Calculated properties

1. CaCu2Si2 in I4/mmm, (100) surface, 4.1 Å film: DFT-LDA (remark: doubtful: it includes the strain energy of another functional's geometry) γ_surf 1.39 J/m^2
2. HfIrSi2 (1 1 0) surface in Pmn21, #31, thickness t = 9.9 Å: PET-OMat-S (machine-learned potential) γ_surf 1.35 J/m^2
3. bcc Fe (1 1 0) surface in Im-3m, #229, thickness t = 7.9 Å: DFT (PBEsol) γ_surf 2.91 J/m^2 [lab value: Fe (Im-3m): mean surface energy = 2.1 J/m² (generally measured just below the melting point)]
4. GaP (1 1 0) surface, thickness t = 5.8 Å: SevenNet-l3i5 (machine-learned potential) γ_surf 0.74 J/m^2 [lab value: surface energy = 1.5 J/m² (single crystal, (110) face, indentation bend fracture)]
5. vacancy-ordered double perovskite Rb2SnBr6 (1 1 1) surface, thickness t = 18.4 Å: DFT (PBEsol) γ_surf 0.06 J/m^2
6. MoGeSi in I4mm, (110) surface, 7.0 Å film: revPBE (remark: doubtful: it includes the strain energy of another functional's geometry) γ_surf 1.79 J/m^2
7. NaCl-type SnSe (1 1 0) surface, thickness t = 8.4 Å: DFT (PBE) (remark: doubtful: it includes the strain energy of another functional's geometry) γ_surf 0.23 J/m^2
8. PdCoO2 delafossite (11-20) surface, thickness t = 8.4 Å: SevenNet-0 (machine-learned potential) γ_surf 0.64 J/m^2
9. Cu2TlTe2 (1 0 0) surface in I4/mmm, #139, thickness t = 5.9 Å: MACE-MPA-0 (machine-learned potential) γ_surf 0.25 J/m^2
10. Pb3Sn2S5 (0 1 0) surface in C2/m, #12, thickness t = 4.2 Å: DFT (PBEsol) (remark: doubtful: it includes the strain energy of another functional's geometry) γ_surf 0.24 J/m^2
11. ordered Ga0.5Al0.5Bi (11-20) surface in P3m1, #156, thickness t = 6.7 Å: DFT (PBEsol) γ_surf 0.40 J/m^2
12. alpha-Ta2C in P-3m1, (10-10) surface, 8.0 Å film: SevenNet-0 (machine-learned potential) γ_surf 3.15 J/m^2
13. InScO3 (1 0 0) surface in C2/m, #12, thickness t = 5.7 Å: DFT-LDA (remark: doubtful: it includes the strain energy of another functional's geometry) γ_surf 1.31 J/m^2
14. In2GaAs2Sb (0 1 0) surface in Cm, #8, thickness t = 4.3 Å: DFT (r2SCAN) γ_surf 0.42 J/m^2
15. Cd2V2O7 (1 1 0) surface in C2/m, #12, thickness t = 5.4 Å: DFT (PBE) (remark: doubtful: it includes the strain energy of another functional's geometry) γ_surf 0.34 J/m^2
16. beta-Si3N4 (0001) surface in P63/m, #176, thickness t = 4.3 Å: PET-OMat-S (machine-learned potential) γ_surf 2.82 J/m^2 [lab value: Si3N4 (phase not stated): mean surface energy = 1.8 J/m² (powder, clean, not oxidised)]
17. W2Mo (0 0 1) surface in I4/mmm, #139, thickness t = 14.2 Å: EAM (force field) γ_surf 3.21 J/m^2
18. LiFeP in P4/nmm, (100) surface, 7.3 Å film: PET-OMat-S (machine-learned potential) γ_surf 1.52 J/m^2
19. GeSc2SeTe3 (0 1 0) surface in Imm2, #44, thickness t = 8.8 Å: MACE-MPA-0 (machine-learned potential) γ_surf 0.26 J/m^2
20. PtGe2 (0 0 1) surface in Pnnm, #58, thickness t = 4.4 Å: DFT (PBE) (remark: doubtful: it includes the strain energy of another functional's geometry) γ_surf 0.93 J/m^2
21. ordered Hf0.5Ti0.5O2 (1 1 0) surface in I41md, #109, thickness t = 9.4 Å: SCAN (remark: doubtful: it includes the strain energy of another functional's geometry) γ_surf 1.18 J/m^2
22. InAl5 (0 1 0) surface in C2/m, #12, thickness t = 13.6 Å: DFT (PBE) γ_surf 0.88 J/m^2
23. ordered Hf1.5Ti0.5CN (1 1 0) surface in P4mm, #99, thickness t = 11.4 Å: DFT (PBEsol) (remark: doubtful: it includes the strain energy of another functional's geometry) γ_surf 1.68 J/m^2
24. wurtzite MgTe in P63mc, (10-10) surface, 7.9 Å film: PBE+D3 (remark: doubtful: it includes the strain energy of another functional's geometry) γ_surf 0.41 J/m^2
25. ordered InP0.5As0.5 (11-20) surface in P3m1, #156, thickness t = 6.3 Å: DFT (PBEsol) γ_surf 0.59 J/m^2
26. L10 CuNi (1 1 0) surface in P4/mmm, #123, thickness t = 15.7 Å: MEAM (force field) γ_surf 1.57 J/m^2
27. BeZn2S2Se (11-20) surface in P3m1, #156, thickness t = 3.7 Å: DFT (r2SCAN) γ_surf 0.31 J/m^2
28. Ag2CuSn (1 0 0) surface in Pmmn, #59, thickness t = 7.1 Å: RPBE γ_surf 0.67 J/m^2
29. TaMo5 (0 1 0) surface in Cmmm, #65, thickness t = 6.7 Å: EAM (force field) γ_surf 2.08 J/m^2
30. rutile-type SiO2 (0 0 1) surface, thickness t = 4.0 Å: MACE-MPA-0+D3(BJ) (machine-learned potential) γ_surf 3.15 J/m^2 [lab value: SiO2 (phase not stated): mean surface energy = 0.287 J/m² (surface free energy in vacuo)]
31. Mg3Au (0001) surface in P63/mmc, #194, thickness t = 17.1 Å: DFT (PBEsol) (remark: doubtful: it includes the strain energy of another functional's geometry) γ_surf 0.97 J/m^2
32. Ru2Co3Si5 (1 1 0) surface in P4/mmm, #123, thickness t = 8.1 Å: DFT (PBEsol) γ_surf 1.34 J/m^2